DFT results

- cesium aluminate (Fd3̄m), neutral O-site vacancy (V_{O}), 32 atoms/cell: DFT (PBE) average displacement of first-nearest-neighbor atoms away from the defect site -0.107 Å, largest atomic shift in the host crystal 0.107 Å
- WMoS₂Se₂ (P3m1), neutral W-site vacancy (V_{W}), 24 atoms/cell: PBE+D3(BJ) average displacement of first-nearest-neighbor atoms away from the defect site -0.037 Å, largest atomic shift in the host crystal 0.173 Å
- GaAl₃N₄ (P4̄3m), neutral Ga-site vacancy (V_{Ga}), 32 atoms/cell: DFT (PBEsol) average displacement of first-nearest-neighbor atoms away from the defect site 0.162 Å, largest atomic shift in the host crystal 0.162 Å
- TiTaNbAl₉ (Fmm2), neutral Al-site vacancy (V_{Al}) (next to 8 Al, 2 Ta and 2 Ti), 36 atoms/cell: r2SCAN meta-GGA average displacement of first-nearest-neighbor atoms away from the defect site -0.043 Å, largest atomic shift in the host crystal 0.161 Å
- La₄InSnGe₄ (P4/m), neutral Ge-site vacancy (V_{Ge}), 30 atoms/cell: DFT (PBE) average displacement of first-nearest-neighbor atoms away from the defect site -0.025 Å, largest atomic shift in the host crystal 0.064 Å
- rock-salt YBi (Fm-3m), neutral Y vacancy, 32-atom cell: DFT (PBE) average displacement of first-nearest-neighbor atoms away from the defect site -0.058 Å, largest atomic shift in the host crystal 0.058 Å
- Pt₈Ge₃Si₅ (Pm), neutral Ge antisite on the Si site (Ge_{Si}) (site 2 of 4), 32 atoms/cell: r2SCAN meta-GGA average displacement of first-nearest-neighbor atoms away from the defect site 0.051 Å, largest atomic shift in the host crystal 0.102 Å
- InGaAl₂N₄ (Pm), neutral Al antisite on the In site (Al_{In}), 32 atoms/cell: DFT (PBE) average displacement of first-nearest-neighbor atoms away from the defect site -0.201 Å, largest atomic shift in the host crystal 0.206 Å